Pb4ZnS3Se2 (space group I4mm) by r2SCAN => E_f -0.62 eV atom⁻¹
Rh2Sb (space group Fm-3m) by r2SCAN => E_f -0.38 eV atom⁻¹